[r²SCAN + dilute-defect thermodynamics with r²SCAN vibrations] MoSi2 [I4/mmm, No. 139], Si_i, in an interstitial hole (non-split), lowest formation energy among the sites found (remark: not checked against measurements; may not be converged with the cell's size): log10 ceq (per lattice site) at 400 °C, stoichiometric composition = -35.4, log10 of the equilibrium defect site fraction (per lattice site) at 400 °C, 0.2 at.% Mo excess = -46.3, log10 of the equilibrium defect site fraction (per lattice site) at 400 °C, 0.2 at.% Si excess = -28.1